First-principles data

| Compound | System | Theory | Remark | Band position (harmonic approximation) [cm-1] |
|---|---|---|---|---|
| (101) surface of α-cristobalite SiO₂ with 4.9 Q³ silanols/nm² | band of the O-H stretch of OH bonded to Hf and Si (one mode per cell) at the reacting site before the step O-Hf(OMe)3* → O-HfH(OMe)2* + H2C=O (earlier: Hf(OMe)4 monomer binds at O-H and loses OMe as MeOH), 1.6 nm² supercell | rev-vdW-DF2 | such values missed their lab check in r2SCAN+rVV10 | 3567 |